| compound | system | functional | remark | result |
|---|---|---|---|---|
| reactant complex of the gas-phase protolysis Ru(acac)3 + HCl → Ru(acac)2Cl + Hacac | doublet; Hacac: acetylacetone (enol), acac: acetylacetonate | ωB97X-D3(BJ) | - | entropy at 298 K and 1 bar relative to the separated reactants -128.0 J/(mol K); total Hirshfeld charge on the first reactant's atoms 0.09 e; net spin population on the first reactant's atoms 1.00 |
| polar orthorhombic (Pca21) Hf0.5Zr0.5O2 with Y on 12.5% of the cation sites and F on 6.25% of the anion sites | zero external stress, single Hf14Zr14Y4O60F4 SQS cell, concerted ferroelectric switching by O migration across the cation layers via Pbcm | HSE06 on r2SCAN+rVV10 geometries | - | theoretical band gap (at the transition state) 5.6 eV |
| monoclinic hafnium oxide | lutetium substitutional on hafnium complexed with a tantalum substitutional on hafnium, charge 0, atom: Lu with 7 O at 2.14 to 2.31 Å, part of the defect | r2SCAN meta-GGA | - | Bader charge of Lu (ground state) 2.21 e |
| (100)-oriented Si0.5Ge0.5 in the 2×1 dimer reconstruction with one chemisorbed H at every dimer atom | C atom (in C4H9O; bonded to O and 3 C) of reacted tBuOH (split into C4H9O (on Si) and H (on Ge)), at a coverage of 0.82/nm² | r2SCAN+rVV10 | one random arrangement of the alloy; other products may be lower | bond length C-O 1.45 Å; bond length C-C 1.52 Å; height above the adsorbate-free surface's top heavy atom 2.8 Å |
| an extra Ni atom in amorphous ZrO2 | charge +1, Fermi level at mid-gap, mean over cells' lowest sites | DD-PBE0 on r2SCAN geometries | not checked against measurements; a learned potential made the glass | solution energy (against a free Ni atom) -3.76 eV |
| polar orthorhombic (Pca21) Hf0.5Zr0.5O2 with Tb on 12.5% of the cation sites and compensating vacancies on 3.12% of the O sites | stress-free, one quasi-random Hf14Zr14Tb4O62 cell, uniform polarization reversal with oxygen crossing the cation planes, through Pbcm | r2SCAN+rVV10 | this method missed its lab check; real films switch at far lower fields | intrinsic coercive field from the path's steepest slope (forward) 20.8 MV/cm; intrinsic coercive field from the path's steepest slope (backward) 28.9 MV/cm |
| H-covered Nb(110) at a coverage of 13.0 H atoms/nm², starting from the clean surface | periodic surface cell, 0.92 nm² in area | r2SCAN+rVV10 | - | number of broken back bonds in the cell 0 |
| bare GaN(10-10) | O atom (bonded to 2 O) of intact adsorbed O3, coverage 1.01 per nm² | PBEsol ΔSCF on r2SCAN+rVV10 geometries | its lab check passed, but had no case like this; at best metastable, as a reacted form is lower; less sure, as electrons probably drifted into a level that the hole pulls down | core-level O 1s binding energy (from the vacuum level of the adsorbate-free surface, calibrated to one measured line) 538.41 eV |